{"compound": "wurtzite gallium nitride", "system": "fluorine at the nitrogen position, charge +1, spin 1/2, about Cs symmetry, nucleus: N with 4 Ga at 1.94 to 1.95 Å, 1.95 Å from the atom with the most spin", "method": "HSE06", "remark": "this charge is never the stable one", "principal ¹⁴N hyperfine value (smallest in size) [MHz]": 28.2, "principal ¹⁴N hyperfine value (middle in size) [MHz]": 28.5, "principal ¹⁴N hyperfine value (largest in size) [MHz]": 38.1, "core-polarization part of the isotropic ¹⁴N hyperfine coupling [MHz]": -2.67}
{"compound": "β-silicon nitride", "system": "carbon at the silicon position next to boron at the silicon position, charge 0, spin 1/2, about C1 symmetry, nucleus: N with 3 Si at 1.74 to 1.75 Å, 2.76 Å from the atom with the most spin", "method": "HSE06", "principal ¹⁴N hyperfine value (smallest in size) [MHz]": 2.61, "principal ¹⁴N hyperfine value (middle in size) [MHz]": 2.62, "principal ¹⁴N hyperfine value (largest in size) [MHz]": 14.4, "core-polarization part of the isotropic ¹⁴N hyperfine coupling [MHz]": -3.72}